## bare amorphous Al2O3, one impact of a neutral 25 eV Ar atom, at normal incidence, lateral offsets 0.79 Å from O (0.6 Å down from the top) and 0.88 Å from Al (1.2 Å down from the top), surface at 0 K
r2SCAN molecular dynamics results
remark: one trajectory, not a mean; a learned potential made the glass
largest depth attained by Ar along the inward normal from the uppermost host atom (negative above it): 0.04 angstrom
nearest approach of the impinging particle to any aluminum atom: 1.62 angstrom
nearest approach of the impinging particle to any oxygen atom: 1.72 angstrom
maximum recoil energy of any Al target atom: 6.29 eV
maximum recoil energy of any O target atom: 5.34 eV